a-Ga2O3, O atom (of a hydroxyl; neighbours Ga at 1.91 Å (which has 4 O), Ga at 2.05 Å (6 O), Ga at 2.30 Å (6 O); H at 0.976 Å; 0.98 Å from the defect) at interstitial H (charge +1; as a hydroxyl; nearest metals Ga at 2.3 Å, Ga at 2.4 Å, Ga at 2.7 Å, Ga at 2.7 Å and Ga at 3.0 Å), broadened by 1 eV, energy scale aligned to the experimental peak of ZnO | LAK with a full core hole on r2SCAN geometries (remark: not checked against measurements; a learned potential made the glass) | O K-edge absorption cross section at the 1st of 2 peaks: 1.71 Mb | maximum cross-section σ_max of O K-edge absorption peak 2 of 2: 1.14 Mb
a-InGaZnO4 cooled at a rate of 270 × 10¹² K/s, O atom (neighbours Ga at 1.98 Å (which has 5 O), In at 2.07 Å (4 O), In at 2.08 Å (5 O); 3.18 Å from the defect) at an O vacancy (charge +2; the missing O was bonded to 2 In, 1 Ga and 1 Zn; nearest metals In at 2.3 Å, Zn at 2.5 Å, In at 3.0 Å, Ga at 3.3 Å and Ga at 3.4 Å), broadened by 1 eV, energy scale aligned to the experimental peak of ZnO | LAK with a full core hole on r2SCAN geometries (remark: not checked against measurements; a learned potential made the glass; includes a lasting rearrangement of the glass) | O K-edge absorption cross section at the 1st of 2 peaks: 0.99 Mb | maximum cross-section σ_max of O K-edge absorption peak 2 of 2: 0.61 Mb
In-Ga-O in the amorphous phase (In:Ga at. ratio 1:2), mean spectrum of 8 random O atoms, pristine, quenched model 3, 1 eV broadening, energies calibrated against the measured ZnO peak | r2SCAN with half a core hole (remark: not checked against measurements; a learned potential made the glass) | absorption cross-section at the only O K-edge peak: 0.96 Mb
In-Ga-O in the amorphous phase (In:Ga at. ratio 2:1), O atom (neighbours Ga at 1.85 Å (which has 4 O), In at 2.08 Å (4 O), In at 2.16 Å (6 O)), pristine, quenched model 6, 1 eV broadening, energies calibrated against the measured ZnO peak | LAK with a full core hole on r2SCAN geometries (remark: not checked against measurements; a learned potential made the glass) | O K-edge absorption cross section at the 1st of 2 peaks: 1.00 Mb | maximum cross-section σ_max of O K-edge absorption peak 2 of 2: 0.92 Mb
Ga-Zn-O in the amorphous phase (Ga:Zn at. ratio 1:1), O atom (of a hydroxyl; neighbours Ga at 1.83 Å (which has 4 O), Ga at 1.92 Å (5 O); H at 1.013 Å; 1.01 Å from the defect) at interstitial H (charge +1; as a hydroxyl; nearest metals Zn at 2.5 Å, Ga at 2.5 Å, Ga at 2.5 Å, Ga at 2.6 Å and Zn at 2.8 Å), broadened by 1 eV, energy scale aligned to the experimental peak of ZnO | LAK with a full core hole on r2SCAN geometries (remark: not checked against measurements; a learned potential made the glass; includes a lasting rearrangement of the glass) | O K-edge absorption cross section at the 1st of 3 peaks: 0.79 Mb | maximum cross-section σ_max of O K-edge absorption peak 2 of 3: 1.30 Mb | O K-edge XANES peak cross-section (peak 3 of 3): 0.95 Mb
amorphous In-Ga-Zn oxide (In:Ga:Zn = 1:3:6), O atom (neighbours Ga at 1.84 Å (which has 4 O), Ga at 1.89 Å (4 O), Zn at 2.01 Å (5 O)), defect-free, quenched sample 5, 1 eV broadening, energy scale calibrated to ZnO's measured peak | r2SCAN with half a core hole (remark: not checked against measurements; a learned potential made the glass) | O K-edge absorption cross section at the 1st of 2 peaks: 1.41 Mb | maximum cross-section σ_max of O K-edge absorption peak 2 of 2: 0.67 Mb
amorphous phase of In-Ga-Zn-O with 2:2:1 cation stoichiometry, O atom (neighbours Ga at 1.86 Å (which has 4 O), In at 2.10 Å (5 O), In at 2.13 Å (6 O)), pristine, quenched model 5, 1 eV broadening, energies calibrated against the measured ZnO peak | LAK with a full core hole on r2SCAN geometries (remark: not checked against measurements; a learned potential made the glass) | O K-edge absorption cross section at the 1st of 4 peaks: 0.81 Mb | maximum cross-section σ_max of O K-edge absorption peak 2 of 4: 0.83 Mb | O K-edge XANES peak cross-section (peak 3 of 4): 0.81 Mb | O K-edge absorption cross section at the 4th of 4 peaks: 0.49 Mb
amorphous phase of In-Ga-Zn-O with 5:1:3 cation stoichiometry, O atom (of a hydroxyl; neighbours Zn at 2.10 Å (which has 5 O), In at 2.16 Å (6 O), In at 2.23 Å (5 O); H at 0.977 Å; 0.98 Å from the defect) at interstitial H (charge +1; as a hydroxyl; nearest metals Zn at 2.4 Å, Zn at 2.5 Å, Zn at 2.5 Å, In at 2.6 Å and In at 2.7 Å), broadened by 1 eV, energy scale aligned to the experimental peak of ZnO | r2SCAN with a full core hole (remark: not checked against measurements; a learned potential made the glass; the structure isn't a minimum in HSE06; includes a lasting rearrangement of the glass) | O K-edge absorption cross section at the 1st of 3 peaks: 1.38 Mb | maximum cross-section σ_max of O K-edge absorption peak 2 of 3: 0.88 Mb | O K-edge XANES peak cross-section (peak 3 of 3): 0.73 Mb
amorphous phase of In-Ga-Zn-O with 2:1:3 cation stoichiometry, O atom (neighbours Zn at 1.96 Å (which has 4 O), In at 2.09 Å (5 O), In at 2.13 Å (6 O), In at 2.40 Å (6 O)), pristine, quenched model 6, 1 eV broadening, energies calibrated against the measured ZnO peak | r2SCAN with half a core hole (remark: not checked against measurements; a learned potential made the glass) | O K-edge absorption cross section at the 1st of 3 peaks: 0.70 Mb | maximum cross-section σ_max of O K-edge absorption peak 2 of 3: 1.13 Mb | O K-edge XANES peak cross-section (peak 3 of 3): 0.45 Mb
Ga-Zn-O in the amorphous phase (Ga:Zn at. ratio 1:2), O atom (neighbours Ga at 1.84 Å (which has 4 O), Zn at 1.89 Å (4 O), Zn at 1.94 Å (4 O)), pristine, quenched model 5, 1 eV broadening, energies calibrated against the measured ZnO peak | r2SCAN with half a core hole (remark: not checked against measurements; a learned potential made the glass) | absorption cross-section at the only O K-edge peak: 1.31 Mb
amorphous In-Ga-Zn oxide (In:Ga:Zn = 3:1:1), O atom (neighbours Ga at 1.91 Å (which has 4 O), Zn at 2.05 Å (4 O), In at 2.27 Å (5 O), In at 2.32 Å (5 O); 2.73 Å from the defect) at an O vacancy (charge 0; the missing O was bonded to 3 In; nearest metals In at 1.7 Å, In at 1.9 Å, In at 2.0 Å, In at 3.6 Å and Zn at 3.7 Å), 1 eV broadening, energy scale calibrated to ZnO's measured peak | LAK with a full core hole on r2SCAN geometries (remark: not checked against measurements; a learned potential made the glass) | O K-edge absorption cross section at the 1st of 2 peaks: 1.13 Mb | maximum cross-section σ_max of O K-edge absorption peak 2 of 2: 0.74 Mb
amorphous phase of In-Ga-Zn-O with 1:1:2 cation stoichiometry, O atom (neighbours Ga at 1.87 Å (which has 4 O), Zn at 2.00 Å (4 O), In at 2.04 Å (4 O); 2.48 Å from the defect) at an O vacancy (charge +2; the missing O was bonded to 1 In, 1 Ga and 1 Zn; nearest metals In at 2.2 Å, Ga at 2.3 Å, Zn at 2.4 Å, Zn at 3.2 Å and Zn at 3.3 Å), broadened by 1 eV, energy scale aligned to the experimental peak of ZnO | r2SCAN with a full core hole (remark: not checked against measurements; a learned potential made the glass) | O K-edge absorption cross section at the 1st of 3 peaks: 0.40 Mb | maximum cross-section σ_max of O K-edge absorption peak 2 of 3: 1.05 Mb | O K-edge XANES peak cross-section (peak 3 of 3): 0.44 Mb
amorphous phase of In-Ga-Zn-O with 4:1:1 cation stoichiometry, mean spectrum of 56 random O atoms, defects: none, broadening: 1 eV, energy calibration: ZnO peak (expt.) | LAK with a full core hole on r2SCAN geometries (remark: not checked against measurements; a learned potential made the glass) | absorption cross-section at the only O K-edge peak: 0.91 Mb
In-Zn-O in the amorphous phase (In:Zn at. ratio 1:1), O atom (neighbours Zn at 1.96 Å (which has 4 O), Zn at 2.02 Å (4 O), In at 2.24 Å (5 O), In at 2.26 Å (6 O)), pristine, quenched model 6, 1 eV broadening, energies calibrated against the measured ZnO peak | r2SCAN with a full core hole (remark: not checked against measurements; a learned potential made the glass) | O K-edge absorption cross section at the 1st of 3 peaks: 1.02 Mb | maximum cross-section σ_max of O K-edge absorption peak 2 of 3: 1.03 Mb | O K-edge XANES peak cross-section (peak 3 of 3): 0.85 Mb
amorphous phase of In-Ga-Zn-O with 1:3:2 cation stoichiometry, O atom (neighbours Zn at 1.91 Å (which has 4 O), Zn at 1.94 Å (4 O), Zn at 1.97 Å (4 O), Zn at 2.01 Å (5 O)), pristine, quenched model 5, 1 eV broadening, energies calibrated against the measured ZnO peak | r2SCAN with half a core hole (remark: not checked against measurements; a learned potential made the glass) | O K-edge absorption cross section at the 1st of 4 peaks: 0.87 Mb | maximum cross-section σ_max of O K-edge absorption peak 2 of 4: 1.10 Mb | O K-edge XANES peak cross-section (peak 3 of 4): 0.71 Mb | O K-edge absorption cross section at the 4th of 4 peaks: 0.77 Mb
In-Zn-O in the amorphous phase (In:Zn at. ratio 5:1), O atom (neighbours In at 2.12 Å (which has 6 O), In at 2.19 Å (5 O), In at 2.27 Å (6 O)), pristine, quenched model 4, 1 eV broadening, energies calibrated against the measured ZnO peak | LAK with a full core hole on r2SCAN geometries (remark: not checked against measurements; a learned potential made the glass) | O K-edge absorption cross section at the 1st of 3 peaks: 0.86 Mb | maximum cross-section σ_max of O K-edge absorption peak 2 of 3: 0.98 Mb | O K-edge XANES peak cross-section (peak 3 of 3): 0.28 Mb